When the W monomer on Cu(100) with a quarter of the first-layer atoms replaced by Mg is calculated with r²SCAN+rVV10 (remark: the adatom is metastable, as it's lower once it enters or rearranges the surface; functionals disagree on its spin; the added element's arrangement is assumed), the d$_{min}$(adatom–Cu) at the lowest-energy adsorption site is 2.43 angstrom, the adatom height at the lowest-energy site, relative to the outermost atom of the clean surface is 1.43 angstrom, the QTAIM (Bader) charge at the minimum-energy site is -0.15 e and the abs(m$_{s}$) of the adatom from Hirshfeld partitioning, lowest-energy adsorption site is 3.42 Bohr magnetons.